| Compound | Case | Theory | Remark | Result |
|---|---|---|---|---|
| zinc-blende gallium arsenide | Ga vacancy (VGa), charge-state-specific ground-state geometry | HSE06 hybrid DFT | it may have changed its form | change in formation energy at -2% biaxial strain in the (001) plane in the most favourable orientation (charge -2, Fermi level at the valence band top) -397 meV |
| T-phase (P42/nmc) Hf0.5Zr0.5O2 (110) film with 6 layers of metal ions and vacuum on both sides | indices based on a 3.6 × 3.6 × 5.2 Å unit cell, alternating Hf/Zr layers, 1 NH substituted for O per 26 Å² on each side | LDA on r²SCAN+rVV10 geometries | not checked against measurements; it may have no barrier to the lower form; only metastable | surface energy (mean of both faces, relative to the crystal and free NH3 and H2O at 0 K) 2.7 J/m²; energy relative to the bulk monoclinic (P21/c) phase and free NH3 and H2O at 0 K 816.7 meV per cation; energy change from the bare film (per O replaced by NH, taking up NH3 and giving off H2O, negative if favorable) 0.810 eV |
| splitting of AlH(CH3)2Cl* into AlH(CH3)Cl* + CH3* on the mixed aluminum/iridium-terminated IrAl(110) surface | - | rev-vdW-DF2 | this method puts whole depositions too far uphill; a bond is so stretched that an adsorbate may be little more than its pieces | reaction energy (each species adsorbed separately) -0.34 eV |
| bare TiN(100) | reaction Ru(EtCp)2 → C14H17Ru* + H* (by C-H scission, on the surface's metal atoms; Ru(EtCp)2 = bis(ethylcyclopentadienyl)ruthenium) at a full inhibitor layer of hexanethiol (bound by HexSH → C6H13S* + ½ H2; 5.6 per nm²), less one molecule per cell,, 1.78 nm² cell, gas at 10 Pa | transition-state theory on r²SCAN+rVV10 | not checked against measurements; from a constrained structure, not a true saddle; with estimated vibrations | Arrhenius activation energy of the reaction from the adsorbed state (250 °C) 3.17 eV; log10 of the prefactor of the reaction from the adsorbed state in s⁻¹ (250 °C) 13.5; log10 of the rate constant of the reaction from the adsorbed state in s⁻¹ (250 °C) -17.1; log10 of the reaction probability per collision (250 °C) -29.5 |